DFT results

| Compound | Case | Functional | Remark | Shortest lattice parameter of the pseudocubic cell [Å] | Intermediate edge length of the pseudocubic cell [Å] | Long-axis lattice parameter of the pseudocubic cell [Å] |
|---|---|---|---|---|---|---|
| polar orthorhombic (Pca21) Hf0.5Zr0.5O2 with Ga on 12.5% of the cation sites and compensating vacancies on 3.12% of the O sites | clamped to the polar phase's (111) plane at +2% biaxial strain, in its own lowest orientation, one quasi-random Hf14Zr14Ga4O62 cell | DFT-PBEsol | not checked against measurements; the best-oriented polar phase is strongly distorted | 5.043 | 5.105 | 5.269 |